| Compound | Space group | Case | Functional | Highest power factor over relaxation time (300 K) [×10¹⁰ W/(m K² s)] | Highest power factor over relaxation time (600 K) [×10¹⁰ W/(m K² s)] | Highest power factor over relaxation time (900 K) [×10¹⁰ W/(m K² s)] |
|---|---|---|---|---|---|---|
| D022 TaAl$_3$ | I4/mmm, no. 139 | electrons as charge carriers | HSE06 + SOC | 1.9 | 3.7 | 11 |